We ran r2SCAN on a ZrO₂(100) slab (C2/m) (6.3 Å film) and found that its ionization energy is 7.85 eV. We ran HSE06@PBE on the (11-20) surface of MgZnSe2 (P3m1) (6.1 Å film) and found that its ionization energy is 6.62 eV. When a BaSrPI(112̄0) slab (R3m) (6.9 Å film) is calculated with LDA, the ionization energy is 3.28 eV. We ran HSE06 on the point defect Mg(I)⁰ in a sheet of MgI₂ (36-atom cell) and found that its ionization energy is 4.15 eV.